formula  case  functional  remark  result
a-Al2O3 (OH coverage 7.2 nm⁻²) after Ru(dmbd)(CO)3(g) → Ru(dmbd)(CO)2(ads) + CO(g)  reaction Ru(dmbd)(CO)2* + H2 → Ru(dmbd)(CO)2(H2) (which leaves the surface), 1.11 nm² cell  r2SCAN+rVV10  one patch of a glass that a learned potential made; the slab has a lower form  dTS(Ru–H) of the bond formed in the reaction 2.52 angstrom; Ru–O separation at the saddle point for the bond that breaks 2.99 angstrom; lower bound on the imaginary frequency of the transition state 216 cm-1; zero-point energy correction to the transition-state energy relative to the separated reactants 0.06 eV
amorphous Si3N4 with 4.3 NH2 and 4.3 NH per nm², carrying the product of Ru(chd)(CO)3 → Ru(chd)(CO)2* + CO  reaction Ru(chd)(CO)2* + H2 → Ru(chd)(CO)2(H2) (which leaves the surface), 1.16 nm² cell  r2SCAN+rVV10  one patch of a glass that a learned potential made; the slab has a lower form  dTS(Ru–H) of the bond formed in the reaction 2.48 angstrom; Ru–N separation at the saddle point for the bond that breaks 3.37 angstrom; lower bound on the imaginary frequency of the transition state 160 cm-1; zero-point energy correction to the transition-state energy relative to the separated reactants 0.05 eV